Calculated properties

At the PBEsol level, Hf2ZrTiO8 (P-42m) (-3% uniaxial strain along [110], other dimensions held) shows a mean distance to the closest neighbouring atom of 1.969 Å, a shortest center-to-vertex distance in the Hf coordination polyhedron of 2.035 Å and a first-shell Hf bond distance (max.) of 2.310 Å.
At the PBEsol level, α-cobalt (#194) ((0001) plane strained biaxially by +2%, remaining dimensions unchanged) shows a mean distance to the closest neighbouring atom of 2.452 Å, a shortest center-to-vertex distance in the Co coordination polyhedron of 2.452 Å and a first-shell Co bond distance (max.) of 2.504 Å.
At the PBE level, a sheet of CrSSe (with the lattice vectors of VSSe) shows a mean distance to the closest neighbouring atom of 2.368 Å, a thickness t measured between outermost atomic centres of 2.985 Å and a mean distance d$_{avg}$ of the 6 nearest atoms from the Cr site of 2.406 Å.
According to PBEsol, CoFe (Cmmm) (+4.5% uniaxial strain along [100], other dimensions held) has a mean distance to the closest neighbouring atom of 2.457 Å, a shortest center-to-vertex distance in the Fe coordination polyhedron of 2.457 Å and a first-shell Fe bond distance (max.) of 2.474 Å.
According to r2SCAN, Hf3Bi (P63/mmc) (on the lattice of Ti3Bi) has a mean distance to the closest neighbouring atom of 2.935 Å and a mean distance d$_{avg}$ of the 12 nearest atoms from the Hf site of 2.967 Å.
According to PBEsol, TaN (P63/mmc) (on the lattice of MoN) has a mean distance to the closest neighbouring atom of 2.159 Å and a mean distance d$_{avg}$ of the 6 nearest atoms from the Ta site of 2.159 Å.
According to PBEsol, VN (vanadium mononitride) (#187) (with the lattice vectors of TaN) has a mean distance to the closest neighbouring atom of 2.218 Å and a mean distance d$_{avg}$ of the 6 nearest atoms from the V site of 2.218 Å.
At the PBE level, Ag$_2$Nb$_2$O$_3$Se$_3$ (#146) (with the lattice vectors of Na$_2$Nb$_2$O$_3$Se$_3$) shows a mean distance to the closest neighbouring atom of 2.245 Å and an Ag-site bond distance averaged over the first neighbor shell of 2.886 Å.
At the r2SCAN level, MgO$_8$Ti$_4$ (#166) ((0001) plane strained biaxially by +1.6%, remaining dimensions unchanged) shows a mean distance to the closest neighbouring atom of 2.018 Å, a shortest center-to-vertex distance in the Mg coordination polyhedron of 2.176 Å and a first-shell Mg bond distance (max.) of 2.176 Å.
According to PBE, cotunnite strontium fluoride ([001]–[010] shear strain: +3.6%) has a mean distance to the closest neighbouring atom of 2.489 Å, a shortest center-to-vertex distance in the F coordination polyhedron of 2.470 Å and a first-shell F bond distance (max.) of 2.650 Å.
At the PBEsol level, Al2CS (P3m1) (-2.4% biaxial strain in the (11-20) plane, other dimensions held) shows a mean distance to the closest neighbouring atom of 2.011 Å, a shortest center-to-vertex distance in the Al coordination polyhedron of 1.888 Å and a first-shell Al bond distance (max.) of 1.992 Å.
At the PBE level, MoCoNiCu (I-4m2) (+1.5% shear strain between [110] and [001]) shows a mean distance to the closest neighbouring atom of 2.538 Å, a shortest center-to-vertex distance in the Cu coordination polyhedron of 2.538 Å and a first-shell Cu bond distance (max.) of 2.618 Å.
At the PBEsol level, RuTa$_2$W (#123) ([110] axis strained by +3%, remaining dimensions unchanged) shows a mean distance to the closest neighbouring atom of 2.748 Å, a shortest center-to-vertex distance in the Ta coordination polyhedron of 2.746 Å and a first-shell Ta bond distance (max.) of 2.809 Å.
At the r2SCAN+rVV10 level, Sn4SSeTe2 (Pm) (on the lattice of Pb4SSeTe2) shows a mean distance to the closest neighbouring atom of 2.833 Å and a mean distance d$_{avg}$ of the 6 nearest atoms from the Sn site of 3.169 Å.
According to PBE, Pb2SSe (R-3m) (+1.5% biaxial strain in the (0001) plane, other dimensions held) has a mean distance to the closest neighbouring atom of 3.068 Å, a shortest center-to-vertex distance in the Se coordination polyhedron of 3.126 Å and a first-shell Se bond distance (max.) of 3.126 Å.
According to PBE, HfO$_4$Sn (#13) ((010) plane strained biaxially by -3.6%, remaining dimensions unchanged) has a mean distance to the closest neighbouring atom of 2.018 Å, a shortest center-to-vertex distance in the Hf coordination polyhedron of 2.016 Å and a first-shell Hf bond distance (max.) of 2.093 Å.
According to PBE, In3Na5O4 (C2/m) (on the lattice of In3Ag5O4) has a mean distance to the closest neighbouring atom of 2.159 Å and a mean distance d$_{avg}$ of the 2 nearest atoms from the Na site of 2.154 Å.
According to PBE, Li$_2$MnO$_8$V$_3$ (#186) ([1$\bar{1}$00]–[0001] shear strain: +3%) has a mean distance to the closest neighbouring atom of 1.917 Å, a shortest center-to-vertex distance in the O coordination polyhedron of 1.806 Å and a first-shell O bond distance (max.) of 2.286 Å.
According to PBEsol, CuS (cupric sulfide) (#131) ((001) plane strained biaxially by +3%, remaining dimensions unchanged) has a mean distance to the closest neighbouring atom of 2.304 Å, a shortest center-to-vertex distance in the S coordination polyhedron of 2.304 Å and a first-shell S bond distance (max.) of 2.304 Å.
At the PBE level, ordered Hf$_{0.25}$Zr$_{0.75}$O$_2$ (#71) (with the lattice vectors of HfTi$_3$O$_8$) shows a mean distance to the closest neighbouring atom of 2.003 Å and a mean distance d$_{avg}$ of the 6 nearest atoms from the Zr site of 2.013 Å.
According to r2SCAN, ordered Hf$_{0.5}$Ti$_{0.5}$O$_2$ (#26) ((100) plane strained biaxially by +1.5%, remaining dimensions unchanged) has a mean distance to the closest neighbouring atom of 1.913 Å, a shortest center-to-vertex distance in the Hf coordination polyhedron of 1.937 Å and a first-shell Hf bond distance (max.) of 2.159 Å.
According to PBE, a sheet of MoS$_4$Zr (ε$_{biax}$ = +3.6% in plane) has a mean distance to the closest neighbouring atom of 2.487 Å, a thickness t measured between outermost atomic centres of 3.100 Å, a shortest center-to-vertex distance in the S coordination polyhedron of 2.465 Å and a first-shell S bond distance (max.) of 2.675 Å.
At the PBEsol level, ordered Hf$_{0.25}$Zr$_{0.5}$Ti$_{0.25}$O$_2$ (#6) ((100) plane strained biaxially by -2.25%, remaining dimensions unchanged) shows a mean distance to the closest neighbouring atom of 2.006 Å, a shortest center-to-vertex distance in the Ti coordination polyhedron of 1.928 Å and a first-shell Ti bond distance (max.) of 2.244 Å.
At the PBEsol level, 4H-zinc(II) sulfide (#186) ((0001) plane strained biaxially by +1.6%, remaining dimensions unchanged) shows a mean distance to the closest neighbouring atom of 2.340 Å, a shortest center-to-vertex distance in the S coordination polyhedron of 2.337 Å and a first-shell S bond distance (max.) of 2.348 Å.